Cs4ZnSbCl3 (P3m1, #156) by hybrid DFT (HSE06) -> calculated least direct gap 1.23 eV